Simulation summary

| crystal | symmetry | system | functional | difference between the largest and the smallest expansion along the cell's axes, from 300 K to 1200 K, in dynamics under a universal potential [10⁻⁶/K] |
|---|---|---|---|---|
| Y3As2Te | P-3m1, no. 164 | temperature: 1200 | PET-MAD | 1.8 |